DFT results

Task: estimate the HSE06+D3(BJ) result for a 2D slab of CuBi (No. 51) (2 layers).
Answer: calculated band gap 0.00 eV
Experimentally, bulk CuBi (NiAs type, P63/mmc) has a band gap of 0 eV (a metal, no gap).